First-principles data

Crystal & Symmetry & Case & Functional & Remark & Result \\
\hline
Pd$_5$Au$_2$Sn & I4/mmm & - & DFT-r2SCAN & - & field gradient Vzz (Au) 2.65 ×10²¹ V/m²; field gradient's asymmetry (Au) 0.00; quadrupole coupling size (Au) 35.1 MHz; highest NQR line (Au) 17.5 MHz \\
tetragonal ZnSnAs$_2$(101) deposited on tetragonal AgInSe$_2$(101), lattice match 2 & - & - & r2SCAN+rVV10 & - & interface dipole -0.39 eV \\
TlHgAsS3 & Cmce & electrons & r2SCAN + SOC & - & highest power factor over relaxation time (with a coefficient of at least 100 microvolt per K, 600 K) 25 ×10¹⁰ W/(m K² s) \\
La$_2$AuAs & Cmcm & Au-197 Mossbauer data & r2SCAN+rVV10 & - & quadrupole splitting (Au) -3.36 mm/s; field gradient Vzz (Au) -29.4 ×10²¹ V/m²; field gradient's asymmetry (Au) 0.70 \\
CaBi$_2$Te$_4$ & R-3m & - & HSE06 + SOC & - & undoped Seebeck coefficient (c, 900 K) 18 μV/K \\
Fe$_2$Ni$_6$Rh & C2/m & - & r2SCAN + SOC & - & magnetic anisotropy constant 0.22 MJ/m³; magnetic anisotropy energy 0.018 meV per magnetic atom; magnetic anisotropy field 0.43 T; magnetic hardness parameter 0.41; bound on the energy product 298 kJ/m³ \\
ScTi$_2$O$_5$ & Cc & - & r2SCAN+U & - & rms displacement along one axis at 0 K (Sc) 0.041 Å; rms displacement along one axis at 0 K (Ti) 0.039 Å; rms displacement along one axis at 0 K (O) 0.054 Å \\
mazorite (Ba$_3$(PO$_4$)$_2$) & - & point defect Y$_\text{Ba}$, Wyckoff position 3a at (0, 0, 0), chemical potentials most favourable to the defect & r2SCAN with HSE06 band edges & - & formation energy with Fermi level in mid gap 1.03 eV \\
La$_8$RuIr$_2$Pd & P2/m & Ir-193 Mossbauer data & DFT-r2SCAN & - & quadrupole splitting (Ir) -2.65 mm/s; field gradient Vzz (Ir) -15.0 ×10²¹ V/m²; field gradient's asymmetry (Ir) 0.95 \\
Ir$_2$Zn$_5$Ga & Immm & Ir-193 Mossbauer data & DFT-r2SCAN & - & quadrupole splitting (Ir) -1.89 mm/s; field gradient Vzz (Ir) -11.9 ×10²¹ V/m²; field gradient's asymmetry (Ir) 0.40 \\
double perovskite Sr$_2$CaWO$_6$ & P2$_1$/c & point defect Nb$_\text{W}$, defect formation energy minimized over growth conditions & r2SCAN with HSE06 band edges & - & formation energy with Fermi level at valence band top (charge 0) 1.03 eV; formation energy with Fermi level at valence band top (charge -1) 2.45 eV \\
TiFePtZn & F-43m & - & DFT-r2SCAN & - & sizes of spin moments (with spin-orbit coupling, Ti) 0.16 μB \\
Ba$_2$LaAg$_5$S$_6$ & C2/m & - & r2SCAN + SOC & - & undoped Seebeck coefficient (third, 900 K) 35 μV/K \\
Cs$_3$(B$_{12}$H$_{12}$)Br & R-3m & at T = 300 K & DFT-r2SCAN & - & median free path (heat carriers) 12 nm; median speed (heat carriers) 1.4 km/s; median lifetime (heat carriers) 8.5 ps \\
BaBi$_2$O$_5$ & Cmcm & p-type conduction & HSE06 + SOC & - & Seebeck coefficient at 900 K (doping 1e+18 per cm³) -7 μV/K; Seebeck coefficient at 900 K (doping 1e+19 per cm³) -2 μV/K \\
SrMgAgAu$_2$ & I-4m2 & - & DFT-r2SCAN & - & field gradient Vzz (Au) -24.6 ×10²¹ V/m²; field gradient's asymmetry (Au) 0.35; quadrupole coupling size (Au) 325 MHz; highest NQR line (Au) 166 MHz \\
Hg$_3$SnO$_2$F$_6$ & P-3m1 & - & r2SCAN+rVV10 & - & field gradient Vzz (Hg) -49.8 ×10²¹ V/m²; field gradient's asymmetry (Hg) 0.10; quadrupole coupling size (Hg) 466 MHz; highest NQR line (Hg) 233 MHz \\
CaYFe$_2$O$_6$ & Pmn2$_1$ & - & r2SCAN+U shifted to the HSE06 gap & - & direct absorption at 589 nm 22 per μm \\
Y$_2$(CO$_3$)$_3$ & I2$_1$3 & point defect Co$_\text{Y}$, defect formation energy minimized over growth conditions & r2SCAN with HSE06 band edges & further charges may be stable & formation energy with Fermi level at valence band top (charge +3) -1.42 eV; formation energy with Fermi level at valence band top (charge +2) -1.24 eV; formation energy with Fermi level at valence band top (charge +1) -0.36 eV \\
MgAl2SiN4 & I-42m & Ti on Al's site, in the growth that favours it most & r2SCAN with HSE06 band edges & further charges may be stable & formation energy with Fermi level in mid gap 0.52 eV \\
NiCrTe$_3$ & R-3 & - & r2SCAN + SOC & - & orbital moments (spins along c, Ni) 0.043 μB; orbital moments (spins along c, Cr) 0.016 μB; orbital moments (spins along c, Te) 0.022 μB; orbital moments (spins along a, Cr) 0.016 μB; orbital moments (spins along a, Te) 0.017 μB \\
Pb$_3$Te$_2$Cl$_2$ & C2/m & - & r2SCAN+rVV10 shifted to the HSE06 gap & - & direct absorption at 589 nm 4.2 per μm \\
Zr$_2$ON$_2$ & P1 & point defect O$_\text{N}$, Wyckoff position 1a at (0.49, 0.8, 0.52), chemical potentials most favourable to the defect & r2SCAN with HSE06 band edges & - & formation energy with Fermi level at valence band top (charge 0) 0.55 eV \\
FeAl3 & P42/mnm & electrons & HSE06 + SOC & - & Seebeck coefficient at 300 K (doping 1e+18 per cm³) -534 μV/K; Seebeck coefficient at 300 K (doping 1e+19 per cm³) -337 μV/K; Seebeck coefficient at 300 K (doping 1e+20 per cm³) -159 μV/K; Seebeck coefficient at 300 K (doping 1e+21 per cm³) -57 μV/K \\